First-principles data

Formula	Symmetry	Functional	Remark	E_mix (ref. Sr3CdFe2O6 and Ba3CdFe2O6, both C2/m) [meV per atom]
BaSr2CdFe2O6	Cm	GGA-PBE	doubtful: a reported test of magnetic order or of stability may not show what is said of it	3.795